Computed values

At the LAK on r²SCAN geometries level, an O atom (bonded to 2 In, 1 Ga and 1 Zn at 1.88 to 2.27 Å) in a-InGaZnO (In:Ga:Zn = 1:4:1) (defect-free, quenched sample 7) (remark: such values missed their lab check; a learned potential made the glass) shows a quadrupole coupling C_Q of ¹⁷O of 2.24 MHz. According to r²SCAN, an O atom (neighbours In at 2.06 Å (which has 5 O), Zn at 2.10 Å (4 O), Zn at 2.15 Å (5 O), In at 2.29 Å (5 O); 2.8 Å from the defect) at an O vacancy (charge +2; the missing O was bonded to 2 In and 1 Zn; nearest metals Zn at 2.3 Å, In at 2.5 Å, In at 2.9 Å, Zn at 3.2 Å and In at 3.2 Å) in amorphous In-Zn oxide (In:Zn = 5:1) (remark: such values missed their lab check; a learned potential made the glass) has a quadrupole coupling C_Q of ¹⁷O of 3.37 MHz and a field-gradient asymmetry η of 0.37. At the LAK on r²SCAN geometries level, an O atom (bonded to 2 Ga and 1 Zn at 1.84 to 1.97 Å) in amorphous Ga-Zn mixed oxide with a molar Ga-to-Zn ratio of 5:1 (defect-free, quenched sample 5) (remark: such values missed their lab check; a learned potential made the glass) shows a quadrupole coupling C_Q of ¹⁷O of 5.19 MHz. According to r²SCAN, an O atom (bonded to 3 Ga; 3.65 Å from the defect) at an O vacancy (charge +2; the missing O was bonded to 2 Ga and 1 Zn; nearest metals Ga at 2.0 Å, Ga at 2.4 Å, Zn at 2.7 Å, Ga at 3.5 Å and Ga at 3.7 Å) in amorphous Ga-Zn mixed oxide with a molar Ga-to-Zn ratio of 1:1 (remark: such values missed their lab check; a learned potential made the glass) has a quadrupole coupling C_Q of ¹⁷O of -2.53 MHz and a field-gradient asymmetry η of 0.72. At the HSE06 on r²SCAN geometries level, an O atom (bonded to 4 In; 3.15 Å from the defect) at interstitial H (charge -1; as H on metal; nearest metals Zn at 1.8 Å, In at 1.9 Å, Zn at 2.3 Å, Zn at 2.9 Å and In at 3.5 Å) in amorphous In-Zn mixed oxide with a molar In-to-Zn ratio of 2:1 (remark: such values missed their lab check; a learned potential made the glass; usually not the lowest form at this charge) shows a quadrupole coupling C_Q of ¹⁷O of 2.23 MHz. According to LAK on r²SCAN geometries, an O atom (bonded to 3 In and 1 Zn at 1.96 to 2.59 Å) in amorphous In-Zn mixed oxide with a molar In-to-Zn ratio of 1:2 (defect-free, quenched sample 4) (remark: such values missed their lab check; a learned potential made the glass) has a quadrupole coupling C_Q of ¹⁷O of 2.26 MHz. According to HSE06 on r²SCAN geometries, an O atom (bonded to 3 Ga; 2.57 Å from the defect) at an O vacancy (charge +2; the missing O was bonded to 1 In, 2 Ga and 1 Zn; nearest metals Ga at 2.1 Å, Ga at 2.3 Å, In at 2.7 Å, Ga at 3.0 Å and Zn at 3.0 Å) in amorphous In-Ga-Zn oxide (In:Ga:Zn = 2:1:1) (remark: such values missed their lab check; a learned potential made the glass; includes a lasting rearrangement of the glass) has a quadrupole coupling C_Q of ¹⁷O of 5.78 MHz. At the LAK on r²SCAN geometries level, an O atom (bonded to 4 In; 3.61 Å from the defect) at interstitial H (charge +1; as a hydroxyl; nearest metals In at 2.4 Å, In at 2.7 Å, In at 2.8 Å, In at 2.9 Å and In at 3.7 Å) in amorphous In₂O₃ (remark: such values missed their lab check; a learned potential made the glass; the sign means little, as η is near 1) shows a quadrupole coupling C_Q of ¹⁷O of 1.48 MHz. At the HSE06 on r²SCAN geometries level, an O atom (bonded to 1 Ga and 2 Zn; 2.91 Å from the defect) at an O vacancy holding two H (charge +2; as one H on metal and a hydroxyl; the missing O was bonded to 1 Ga and 3 Zn; nearest metals Ga at 1.8 Å, Zn at 1.9 Å, Zn at 2.5 Å, Ga at 3.2 Å and Zn at 3.2 Å) in amorphous Ga-Zn oxide (Ga:Zn = 1:5) (remark: such values missed their lab check; a learned potential made the glass) shows a quadrupole coupling C_Q of ¹⁷O of 3.66 MHz. According to r²SCAN, an O atom (bonded to 2 In and 2 Zn; 3.03 Å from the defect) at an O vacancy (charge 0; the missing O was bonded to 2 In and 2 Zn; nearest metals Zn at 1.6 Å, In at 1.9 Å, In at 2.4 Å, Zn at 2.6 Å and Ga at 3.3 Å) in a-InGaZnO (In:Ga:Zn = 1:1:2) (remark: such values missed their lab check; a learned potential made the glass) has a quadrupole coupling C_Q of ¹⁷O of 2.82 MHz and a field-gradient asymmetry η of 0.59. At the LAK on r²SCAN geometries level, an O atom (bonded to 2 In and 2 Ga at 1.84 to 2.26 Å) in amorphous In-Ga-Zn oxide (In:Ga:Zn = 3:2:1) (defect-free, quenched sample 3) (remark: such values missed their lab check; a learned potential made the glass) shows a quadrupole coupling C_Q of ¹⁷O of -2.00 MHz. At the HSE06 on r²SCAN geometries level, an O atom (bonded to 4 Zn; 2.93 Å from the defect) at interstitial H (charge -1; as H on metal; nearest metals Zn at 1.7 Å, Zn at 1.8 Å, Zn at 2.7 Å, Zn at 3.0 Å and Zn at 3.3 Å) in amorphous Ga-Zn oxide (Ga:Zn = 1:2) (remark: such values missed their lab check; a learned potential made the glass; usually not the lowest form at this charge; includes a lasting rearrangement of the glass) shows a quadrupole coupling C_Q of ¹⁷O of 1.92 MHz. According to LAK on r²SCAN geometries, an O atom (bonded to 2 In and 1 Ga; 3.83 Å from the defect) at an O vacancy (charge +2; the missing O was bonded to 2 In and 1 Zn; nearest metals Zn at 1.9 Å, In at 1.9 Å, In at 2.3 Å, In at 3.1 Å and In at 3.2 Å) in a-InGaZnO (In:Ga:Zn = 4:1:1) (remark: such values missed their lab check; a learned potential made the glass) has a quadrupole coupling C_Q of ¹⁷O of 4.91 MHz. At the HSE06 on r²SCAN geometries level, an O atom (bonded to 1 Ga and 3 Zn; 3.48 Å from the defect) at interstitial H (charge -1; as a hydroxyl; nearest metals Ga at 2.4 Å, Zn at 2.6 Å, Zn at 2.7 Å, Zn at 3.1 Å and Ga at 3.2 Å) in amorphous Ga-Zn mixed oxide with a molar Ga-to-Zn ratio of 2:1 (remark: such values missed their lab check; a learned potential made the glass; metals trap two of the electrons) shows a quadrupole coupling C_Q of ¹⁷O of -1.60 MHz. At the HSE06 on r²SCAN geometries level, an O atom (bonded to 3 Ga; 3.32 Å from the defect) at interstitial H (charge -1; as H on metal; nearest metals Ga at 1.6 Å, In at 2.3 Å, Ga at 3.0 Å, In at 3.1 Å and Ga at 3.2 Å) in amorphous In-Ga oxide (In:Ga = 1:5) (remark: such values missed their lab check; a learned potential made the glass; usually not the lowest form at this charge) shows a quadrupole coupling C_Q of ¹⁷O of 4.89 MHz. At the LAK on r²SCAN geometries level, an O atom (bonded to 3 In and 1 Ga; 2.98 Å from the defect) at interstitial H (charge -1; as H on metal; nearest metals Zn at 1.6 Å, In at 1.9 Å, In at 3.1 Å, In at 3.3 Å and Zn at 3.5 Å) in a-InGaZnO (In:Ga:Zn = 2:1:3) (remark: such values missed their lab check; a learned potential made the glass; usually not the lowest form at this charge) shows a quadrupole coupling C_Q of ¹⁷O of 3.21 MHz. According to r²SCAN, an O atom (bonded to 1 In and 2 Ga; 3.97 Å from the defect) at an O vacancy holding one H (charge +1; as H on metal; the missing O was bonded to 3 In and 1 Ga; nearest metals In at 2.0 Å, In at 2.1 Å, Ga at 2.4 Å, In at 2.6 Å and In at 3.8 Å) in amorphous In-Ga mixed oxide with a molar In-to-Ga ratio of 1:1 (remark: such values missed their lab check; a learned potential made the glass) has a quadrupole coupling C_Q of ¹⁷O of 4.18 MHz and a field-gradient asymmetry η of 0.26. At the r²SCAN with semicore states level, an O atom (bonded to 3 In at 2.10 to 2.16 Å) in amorphous In-Ga oxide (In:Ga = 3:1) (defect-free, quenched sample 6) (remark: such values missed their lab check; a learned potential made the glass) shows a quadrupole coupling C_Q of ¹⁷O of 3.95 MHz. At the r²SCAN with semicore states level, an O atom (bonded to 3 In and 1 Zn at 1.93 to 2.20 Å) in a-InGaZnO (In:Ga:Zn = 3:1:1) (defect-free, quenched sample 6) (remark: such values missed their lab check; a learned potential made the glass) shows a quadrupole coupling C_Q of ¹⁷O of 2.45 MHz. At the r²SCAN with semicore states level, an O atom (bonded to 1 In, 1 Ga and 1 Zn at 1.82 to 2.05 Å) in amorphous In-Ga-Zn oxide (In:Ga:Zn = 2:3:1) (defect-free, quenched sample 4) (remark: such values missed their lab check; a learned potential made the glass) shows a quadrupole coupling C_Q of ¹⁷O of -5.45 MHz. At the HSE06 on r²SCAN geometries level, an O atom (bonded to 1 Ga and 2 Zn; 2.55 Å from the defect) at an O vacancy holding two H (charge +2; as one H on metal and a hydroxyl; the missing O was bonded to 2 Ga and 1 Zn; nearest metals Ga at 1.8 Å, Ga at 1.9 Å, Zn at 2.6 Å, Zn at 3.2 Å and Ga at 3.4 Å) in amorphous In-Ga-Zn oxide (In:Ga:Zn = 1:3:6) (remark: such values missed their lab check; a learned potential made the glass) shows a quadrupole coupling C_Q of ¹⁷O of 4.39 MHz. According to HSE06 on r²SCAN geometries, an O atom (bonded to 1 In and 2 Ga; 3.11 Å from the defect) at an O vacancy holding one H (charge +1; as H on metal; the missing O was bonded to 3 Ga; nearest metals Ga at 1.6 Å, Ga at 2.8 Å, Ga at 2.9 Å, In at 3.1 Å and Ga at 3.5 Å) in amorphous In-Ga mixed oxide with a molar In-to-Ga ratio of 1:2 (remark: such values missed their lab check; a learned potential made the glass) has a quadrupole coupling C_Q of ¹⁷O of 6.51 MHz. At the HSE06 on r²SCAN geometries level, an O atom (bonded to 1 Ga and 2 Zn; 3.98 Å from the defect) at interstitial H (charge -1; as a hydroxyl; nearest metals In at 2.5 Å, Zn at 2.7 Å, Zn at 2.7 Å, In at 3.6 Å and Ga at 3.6 Å) in InGaZnO₄ in a low-density amorphous state at 4.75 g/cm³ (remark: such values missed their lab check; a learned potential made the glass; metals trap two of the electrons, and in HSE06 such forms are almost never as stable as charge +1) shows a quadrupole coupling C_Q of ¹⁷O of 4.76 MHz. According to r²SCAN, an O atom (bonded to 3 Ga; 2.69 Å from the defect) at interstitial H (charge -1; as H on metal; nearest metals Ga at 1.5 Å, Ga at 2.5 Å, Ga at 2.8 Å, Ga at 3.2 Å and Ga at 3.4 Å) in amorphous Ga2O3 (remark: such values missed their lab check; a learned potential made the glass; usually not the lowest form at this charge) has a quadrupole coupling C_Q of ¹⁷O of 5.27 MHz and a field-gradient asymmetry η of 0.39. According to LAK on r²SCAN geometries, an O atom (bonded to 1 In and 3 Zn; 3.68 Å from the defect) at an O vacancy (charge +2; the missing O was bonded to 1 In and 3 Zn; nearest metals Zn at 2.1 Å, Zn at 2.1 Å, In at 2.5 Å, Zn at 2.8 Å and In at 3.3 Å) in amorphous In-Zn oxide (In:Zn = 1:3) (remark: such values missed their lab check; a learned potential made the glass) has a quadrupole coupling C_Q of ¹⁷O of -2.42 MHz. At the LAK on r²SCAN geometries level, an O atom (bonded to 2 Ga and 1 Zn at 1.84 to 1.90 Å) in a-InGaZnO (In:Ga:Zn = 1:3:2) (defect-free, quenched sample 8) (remark: such values missed their lab check; a learned potential made the glass) shows a quadrupole coupling C_Q of ¹⁷O of 5.47 MHz. According to r²SCAN, an O atom (bonded to 2 In and 1 Ga; to 3 In and 1 Ga without the defect; 3.56 Å from the defect) at interstitial H (charge -1; as a hydroxyl; nearest metals Ga at 2.4 Å, In at 2.5 Å, In at 2.6 Å, In at 2.6 Å and In at 2.9 Å) in amorphous In-Ga mixed oxide with a molar In-to-Ga ratio of 2:1 (remark: such values missed their lab check; a learned potential made the glass; it may ionize in a larger cell; metals trap two of the electrons, and in HSE06 such forms are almost never as stable as charge +1) has a quadrupole coupling C_Q of ¹⁷O of 4.28 MHz and a field-gradient asymmetry η of 0.62.